Task: estimate the PBEsol result for P diffusion along the Ir(111)/O-terminated α-quartz SiO2(0001) coincidence interface (surface cell ratio 13:4, misorientation 13.9°, ε1 = -0.4% and ε2 = -0.4% in SiO2) (remark: the same calculation in r2SCAN missed its lab check; an idealized interface; metastable, as the host can rebuild around the defect).
Answer: energy of the P interstitial or interstitialcy above the most stable state of P there 0.00 eV